Simulation summary

Formula; Theory; Reactant Si-C distance to the leaving group [Å]; Wiberg-Mayer bond order to the leaving group (total); Relaxed force constant of the breaking bond [N/m]; q_Bader(leaving ligand) in the reactant [e]; ΔE_elec for dissociation into unrelaxed fragments [kJ mol⁻¹]
the gas-phase reaction Si(tBu)F3 → SiF3 + tBu; PBE0-D3(BJ); 1.850; 0.81; 300; -0.64; 409